Calculated properties

crystal	symmetry	method	remark	result
Pd3Zn	R-3m, rhombohedral	DFT-LDA	-	volume 14 Å³/atom
FeNi2	I4/mmm	PET-OMat-S (machine-learned potential)	-	shear modulus (Hill average) 83.45 GPa; Young's modulus (Hill average) 214.1 GPa; elastic constant C11 315.9 GPa; elastic constant C12 39.75 GPa; elastic constant C13 130.2 GPa; elastic constant C33 245.2 GPa
CdZn3STe3	Pm	PET-OMat-S (machine-learned potential)	without LO-TO splitting	top optical phonon 277 cm-1
MoCSi	I4mm, tetragonal	r2SCAN meta-GGA	-	density of states within about 0.2 eV of the Fermi level 0.598 states/eV per atom; mean Fermi velocity 4.654 10⁵ m/s
CSiO4	P21, monoclinic	GGA-PBEsol	-	mean electron mass 0.59 m_e
BaInP	I41md, tetragonal	GGA-PBEsol	-	volume 29 Å³/atom
Rb2AgMnF6	Fm-3m	GGA-PBEsol	-	density of states within about 0.2 eV of the Fermi level 0.214 states/eV per atom; spin polarisation near the Fermi level 100 %; largest spin moment on one atom 3.334 μB
PtPd2CoSi4	Pm	GGA-PBEsol	-	energy of formation -0.7 eV/atom